First-principles data

At the r2SCAN level, a (311)-oriented MgAgAs-type ScAuSn surface (terminated by a half layer of Au, with Sn beneath, from the bulk band edges) shows an EA of 4.00 eV.